Computed values

Compound & Case & Functional & Remark & log₁₀ of the rate coefficient in cm³ molecule⁻¹ s⁻¹ at 100 °C in the high-pressure limit & log₁₀ of the rate coefficient in cm³ molecule⁻¹ s⁻¹ at 200 °C in the high-pressure limit & log₁₀ of the rate coefficient in cm³ molecule⁻¹ s⁻¹ at 300 °C in the high-pressure limit & log₁₀ of the rate coefficient in cm³ molecule⁻¹ s⁻¹ at 400 °C in the high-pressure limit \\
\hline
vapor-phase reaction of B(CH$_3$)$_3$ with SiH$_3$N(CH$_3$)$_2$ to form B(CH$_3$)$_2$(N(CH$_3$)$_2$) and SiH$_3$CH$_3$ & - & transition-state theory with Eckart tunneling on PBE0-D3(BJ)//ωB97X-D3(BJ) & not checked against measurements & -28.5 & -26.0 & -24.3 & -23.1 \\
the gas-phase ligand exchange TaBr5 + BCl3 → TaBr4Cl + BBrCl2 & - & transition-state theory with Eckart tunneling on r²SCAN-D4//ωB97X-D3(BJ) & not checked against measurements & -17.4 & -16.9 & -16.5 & -16.3 \\
the gas-phase protolysis Zn(C2H5)(OH) + H2O → Zn(OH)2 + C2H6 & - & transition-state theory with Eckart tunneling on ωB97M-V//ωB97X-D3(BJ) & this method missed its lab check on rates & -25.4 & -23.0 & -21.4 & -20.1 \\
ligand-exchange pathway from SiHCl$_3$ + GeH$_4$ to SiH$_2$Cl$_2$ + GeH$_3$Cl in the gas phase & - & transition-state theory with Eckart tunneling on CCSD(T)//ωB97X-D3(BJ) & not checked against measurements; its basis overbinds saddles with such heavy atoms, so the barrier is probably too low & -42.4 & -36.1 & -32.0 & -29.1 \\
the gas-phase abstraction TiCpCl3 + SiCl3 → TiCpCl2 + SiCl4 & - & transition-state theory with Eckart tunneling on r²SCAN-D4//ωB97X-D3(BJ) & not checked against measurements; overstated, as the saddle lies below the reactants & -14.8 & -15.2 & -15.4 & -15.6 \\
gas-phase reaction Ru(C2H5)Cp(CO) + Si(NH2)(OSiH3)3 → RuH(NHSi(OSiH3)3)(C2H5)Cp(CO) & second reactant: a molecular model of an amino group on oxide; surface modeled: silicon oxynitride & transition-state theory with Eckart tunneling on PW6B95-D3(BJ)//ωB97X-D3(BJ) & not checked against measurements & -26.9 & -24.9 & -23.7 & -22.7 \\
protolytic elimination of CH$_4$ from SiCl(CH$_3$)$_2$(NH$_2$) + NH$_3$ to form SiCl(CH$_3$)(NH$_2$)$_2$ in the gas phase & - & transition-state theory with Eckart tunneling on r²SCAN-D4//ωB97X-D3(BJ) & the same calculation in ωB97M-V missed its lab check on rates & -35.8 & -31.3 & -28.3 & -26.1 \\
protolytic elimination of C$_2$H$_6$ from Ga(C$_2$H$_5$)I$_2$ + HI to form GaI$_3$ in the gas phase & - & transition-state theory with Eckart tunneling on PW6B95-D3(BJ)//ωB97X-D3(BJ) & the same calculation in ωB97M-V missed its lab check on rates & -20.2 & -18.9 & -18.0 & -17.4 \\
gas-phase ligand exchange Cu(P(CH3)3)(acac) + Al(CH3)3 → Cu(P(CH3)3)(CH3) + Al(acac)(CH3)2 & acac: acetylacetonate & transition-state theory with Eckart tunneling on ωB97M-V//ωB97X-D3(BJ) & not checked against measurements; a far lower saddle may exist; overstated, as the saddle lies below the reactants & -12.1 & -13.0 & -13.6 & -14.0 \\
protolytic elimination of HCl from InCl$_3$ + CH$_3$SH to form In(CH$_3$S)Cl$_2$ in the gas phase & - & transition-state theory with Eckart tunneling on PW6B95-D3(BJ)//ωB97X-D3(BJ) & the same calculation in ωB97M-V missed its lab check on rates & -13.7 & -13.8 & -13.8 & -13.8 \\
protolytic elimination of HBr from Ti(CH$_3$O)Br$_3$ + CH$_3$OH to form Ti(CH$_3$O)$_2$Br$_2$ in the gas phase & - & transition-state theory with Eckart tunneling on PBE0-D3(BJ)//ωB97X-D3(BJ) & the same calculation in ωB97M-V missed its lab check on rates & -16.2 & -15.8 & -15.5 & -15.3 \\
the gas-phase abstraction Nb(CH3)3Cl2 + OH → Nb(CH2)(CH3)2Cl2 + H2O & - & transition-state theory with Eckart tunneling on CCSD(T)//ωB97X-D3(BJ) & not checked against measurements; its basis overbinds saddles with such heavy atoms, so the barrier is probably too low & -12.6 & -12.5 & -12.4 & -12.3 \\